Simulation summary

Task: estimate the RPBE//r2SCAN+rVV10 result for Ge(111) bearing one Cl per top Ge atom, following adsorption of 6.4 Cl per nm² (simulation cell with a 1.25 nm² cross-section parallel to the surface) (remark: a rebuilt layer, which a real surface needn't reach; r2SCAN+rVV10 missed its lab check on level shifts).
Answer: ΔV_vac relative to the unmodified surface, referenced to the bulk-like potential in the slab interior -0.02 eV

Task: estimate the PBEsol on rescaled r2SCAN geometries result for a free-standing 0.67 nm thick (100) film of NbP (space group I41md) (4 atomic layers, with 2.6 F atoms/nm² adsorbed in an ordered layer on the top face) (remark: not checked against measurements).
Answer: adsorption energy per F atom relative to ½ F2 (negative = bound, no ZPE) -4.94 eV

Task: estimate the ωB97M-V/SMD//B3LYP-D4 result for the reaction of Si(NH2)3(NHSi(OH)3) with HF in water to yield Si(NH2)4 and SiF(OH)3 (solutes in molecular (undissociated) form, 1 M in pure water, implicit solvation only) (remark: checked against only a few measurements; the continuum hydrates HF too weakly).
Answer: Gibbs free energy change for the reaction at 25 °C -66.8 kJ mol⁻¹ and Δ_rE (electronic) -49.2 kJ mol⁻¹

Task: estimate the LAK on r2SCAN geometries result for a Zn atom (bonded to 5 O; 3.79 Å from the defect) at an O vacancy holding one H (charge +1; as H on metal; the missing O was bonded to 3 In and 1 Zn; nearest metals In at 2.0 Å, Zn at 2.2 Å, In at 2.2 Å, In at 2.7 Å and Zn at 3.3 Å) in amorphous ternary oxide containing indium and zinc in a mole ratio of 2 to 1 (remark: such values missed their lab check; a learned potential made the glass).
Answer: nuclear quadrupole coupling constant C_Q of ⁶⁷Zn 20.3 MHz

Task: estimate the DD-PBE0 on HSE06 geometries result for N on O's site next to N on O's site in MgO (space group Fm-3m) (charge +1, spin 1/2, about D2h symmetry, nucleus: Mg with 4 O at 1.95 to 2.20 Å and 2 N at 1.97 Å, 1.97 Å from the atom with the most spin, mean of 2 alike) (remark: this charge is never the stable one; the isotropic part lacks core polarization).
Answer: isotropic hyperfine constant a(²⁵Mg) 2.21 MHz and ²⁵Mg axial hyperfine parameter b (A∥ = a + 2b) -0.28 MHz

Q: What does r2SCAN+rVV10 with HSE06 band edges give for interstitial ruthenium in cubic ordered AlSb0.75As0.25 (space group P-43m, #215) (chemically ordered alloy) (remark: a lower state may be missing; such peaks were too low in GaN)?
A: The vertical emission energy for radiative hole capture by the 0 state is 0.62 eV.

Q: What does RPBE ΔSCF on r2SCAN+rVV10 geometries give for an F atom (bonded to C; one of 2 alike) of intact adsorbed CF2 on bare Cu(111) slab (at a coverage of 1.14/nm²) (remark: not checked against measurements)?
A: The F 1s binding energy shift relative to F bonded to C in gas-phase CF2 (work function of the adsorbate-free surface added) is -4.84 eV.

Q: What does HISS give for a complex of one oxygen vacancy and 2 hydrogen atoms near the interface of SiO2 on the polar surfaces of GaN (1.4 Å into amorphous SiO2 from interface 2 (N face, (000-1), of GaN)) (remark: one site in one model; a metastable level in HSE06; the passivant doesn't stay bonded at the defect; the defect moves or rebonds away from this site; a nearby site is lower; a lower state of another sort isn't counted; includes a wider rearrangement of the stack; the same calculation in HSE06 missed its lab check)?
A: The E(+4/+3) − E_V, with E_V of GaN is 1.39 eV.

Q: What does rev-vdW-DF2 on r2SCAN+rVV10 geometries give for one selenium atom on free-standing monolayer hexagonal BN with a 21.8° tilt boundary made of pentagons and heptagons, with B–B bonds (after relaxation the defect differs on its two sides, one called upper) (remark: r2SCAN+rVV10 missed the one such barrier measured; bonds of the sheet break open; the atom probably desorbs more easily than it passes; partly strain, at r2SCAN+rVV10's lattice constant)?
A: The translocation barrier from the upper-side landing site is 5.44 eV and the E_b (from below, from the landing site) is 4.44 eV.

Q: What does PBE0-D3(BJ)/SMD//B3LYP-D4 give for the wet-etch step in which aqueous F⁻ breaks the Hf-O bond of the HfO2 cluster model Hf(OH)3-OHf(OH)3 (pathway with the entering group first bound to the metal, at 1 M etchant with 4 more explicit waters) (remark: this method missed its lab check; the change with temperature is unreliable; the metal has fewer neighbors than in many solids, so may react far more easily than its film; the metal may hold too few waters; ωB97M-V's barriers on metals are below measured ones; forms with a further bridge, which can be much lower, were left out)?
A: The log10(k_Eyring/s⁻¹) per bond at 80 °C with 1 mol/L etchant is 4.3.

Q: What does binary-encounter-Bethe (BEB) theory on Hartree-Fock orbitals with an ωB97M-V threshold give for gaseous Zr(vinyl)4 (name: tetravinylzirconium) (remark: not checked against measurements)?
A: The Maxwellian electron-impact ionization rate coefficient at T_e = 2 eV is 8.7e-16 m³/s.

Q: What does r2SCAN ΔSCF on r2SCAN+rVV10 geometries give for an O atom (in C6H14O2Ti; bonded to C and Ti, and to Hf of the surface) of the adsorbed product of the step O-H* + O-Ti(OiPr)3* → (O)2Ti(OiPr)2* + iPrOH (earlier: Ti(OiPr)4 binds at O-H and loses OiPr as iPrOH) on monoclinic HfO2(-111) hydroxylated to 2.3 bridged and 2.3 terminal OH groups/nm² (at a coverage of 0.76/nm²) (remark: its lab check passed, but had no case like this; the product may have lower forms)?
A: The O 1s core ionization energy (relative to the vacuum level of the surface with no adsorbate, calibrated using one experimental peak) is 535.92 eV, the oxygen 1s core-electron binding energy shift (ΔCEBE) from the same level in the substrate is 0.71 eV, the initial-state part of BE(O 1s) − BE(substrate O 1s) is 0.27 eV and the ΔBE_final(O 1s) vs. substrate peak is 0.44 eV.

Q: What does ωB97X-D3(BJ) give for the formation of IrH(C2H5)I(PF3)3 from IrH(PF3)3 and CH3CH2I by gas-phase oxidative addition?
A: The reaction entropy ΔS_r (298 K, 1 bar) is -207.5 J/(mol K) and the ΔZPVE from reactants to products is 9.7 kJ mol⁻¹.

Q: What does hybrid DFT (HSE06) give for substitutional vanadium on the silicon site next to substitutional phosphorus on the silicon site in 4H-SiC (4H polytype, charge +1, spin 1/2, on the quasi-cubic site of Si and the quasi-cubic site of Si, about C1 symmetry, nucleus: V with 4 C at 1.95 to 2.00 Å, part of the defect and with the most spin) (remark: transition-metal guests' couplings missed their lab check; the orbital term is left out, and may be large)?
A: The A(⁵¹V) principal value (smallest in magnitude) is -54.3 MHz, the intermediate-magnitude principal value of the ⁵¹V hyperfine tensor is 96.1 MHz, the largest-magnitude principal value of the ⁵¹V hyperfine tensor is -225 MHz and the ⁵¹V isotropic HFCC (core polarisation only) is -251 MHz.

Q: What does harmonic transition-state theory on optB88-vdW//rev-vdW-DF2 give for the splitting of CH3NH2* into CH3* and NH2* on the NiAl(100) surface with aluminum as the outermost layer (remark: the same calculation in rev-vdW-DF2 missed its lab check on barriers)?
A: The 200 °C forward rate constant, log10(k/s⁻¹) is -4.1, the 300 °C forward rate constant, log10(k/s⁻¹) is -1.0, the 400 °C forward rate constant, log10(k/s⁻¹) is 1.1, the 300 °C reverse rate constant per site at unit coverages, log10(k/s⁻¹) is -17.4 and the log10 γ at 300 °C, γ = reaction probability per gas-surface collision is -5.4.

Q: What does DFT (r2SCAN) give for a Ga atom (bonded to 4 O; 3.53 Å from the defect) at an O vacancy (charge +2; the missing O was bonded to 3 Ga; nearest metals Ga at 1.6 Å, Ga at 2.1 Å, Ga at 2.2 Å, Ga at 3.1 Å and Ga at 3.3 Å) in amorphous Ga2O3 (remark: such values missed their lab check; a learned potential made the glass; includes a lasting rearrangement of the glass)?
A: The ⁷¹Ga quadrupole coupling constant (C_Q) is -7.7 MHz and the electric field gradient asymmetry parameter is 0.59.

Q: What does DFT (r2SCAN) give for a Zn atom (bonded to 4 O; 3.69 Å from the defect) at an O vacancy holding two H (charge +2; as one H on metal and a hydroxyl; the missing O was bonded to 4 Zn; nearest metals Zn at 1.8 Å, Zn at 2.1 Å, Zn at 2.7 Å, Zn at 2.9 Å and Ga at 3.5 Å) in amorphous InGaZnO_x (In/Ga/Zn molar ratio 1/3/6) (remark: such values missed their lab check; a learned potential made the glass)?
A: The nuclear quadrupole coupling constant C_Q of ⁶⁷Zn is 26.6 MHz and the electric field gradient asymmetry parameter is 0.56.

Q: What does DFT (r2SCAN) give for amorphous InGaZnO4 with one O atom replaced by F (parent site O, CN = 3: Ga (1.83 Å), Zn (1.93 Å), Zn (1.96 Å)) (remark: a learned potential made the glass; not checked against measurements; one site in one model; includes a lasting rearrangement of the glass)?
A: The Fermi level, counted upwards from the conduction band minimum, at which the ion takes two electrons and parts into a neutral O vacancy and a distant ion (charge +1) is 0.92 eV.

Task: estimate the DFT (r2SCAN) result for substitutional tungsten on the strontium site in Aurivillius-phase SrBi2Ta2O9 (space group Cmc21, #36) (remark: the spin is unsure).
Answer: number of unpaired spins in charge state +4 0.0, number of unpaired spins in charge state +3 1, number of unpaired spins in charge state +2 2, number of unpaired spins in charge state +1 1, number of unpaired spins in charge state 0 0.0 and local magnetic moment on the W atom in charge state +3, within its PAW sphere 0.87 μB

Task: estimate the harmonic transition-state theory on rev-vdW-DF2 result for the reaction Ru(CH2CHCHCH2)(PhEt)* → Ru(PhEt)* + CH2CHCHCH2* on Ru(10-15) precovered with 5.9 O per nm² (1.69 nm² cell, PhEt: ethylbenzene) (remark: this method missed its lab check on clean surfaces' barriers; the layer rearranges into a higher form than its reference, and a lower one may exist; the search may have missed a lower arrangement of the layer; may be too fast, as any rise to the separated fragments isn't counted).
Answer: 200 °C forward rate constant, log10(k/s⁻¹) 12.3, 300 °C forward rate constant, log10(k/s⁻¹) 12.4, 400 °C forward rate constant, log10(k/s⁻¹) 12.5 and log10 of the reactive uptake coefficient at 300 °C, excluding site blocking by the layer 0.0

Task: estimate the DFT (r2SCAN) result for platinum diffusion by exchange with a vacancy in hexagonal TaB2 (space group P6/mmm, #191) (Ta-site substitutional–vacancy pair, vacancy also on the Ta site) (remark: not checked against measurements; the ideal crystal is unstable in this method).
Answer: vacancy–solute binding energy, positive for attraction 0.56 eV

Q: What does rev-vdW-DF2 give for a bilayer of GaSe-type Ga2SSe (S-Ga-Ga-Se from the bottom) on GaSe in AbbA CaaC stacking (bottom-up stacking notation, uppercase anions, strained into a commensurate 1×1 cell) (remark: not checked against measurements; sensitive to the choice of valence shells)?
A: The stacking energy relative to AbbA BccB is 2.75 meV per unit cell and the interlayer spacing d (between the facing atomic planes) is 3.176 Å.

Q: What does r2SCAN on HSE06 geometries give for substitutional silicon on the aluminum site next to substitutional germanium on the aluminum site in wurtzite AlN (space group P63mc, #186) (charge -1, spin 1/2, about Cs symmetry, nucleus: Al with 4 N at 1.83 to 1.95 Å, 3.24 Å from the atom with the most spin, mean of 2 alike) (remark: this charge is never the stable one; the isotropic part lacks core polarization)?
A: The ²⁷Al isotropic hyperfine coupling constant is 9.24 MHz and the axial part b of the aluminum-27 hyperfine interaction (A∥ = A_iso + 2b) is 0.73 MHz.

Task: estimate the HSE06//r2SCAN+rVV10 result for the removal of one surface atom as AlCl3(g) on initially clean α-Al2O3(1-102) after 1:2 replacement of oxygen by chlorine (4.1 O nm⁻² replaced) (simulation cell with a 1.22 nm² cross-section parallel to the surface) (remark: not checked against measurements; a rebuilt layer, which a real surface needn't reach; an upper bound).
Answer: minimum removal energy over the sites sampled, any ligands coming from the surface 2.64 eV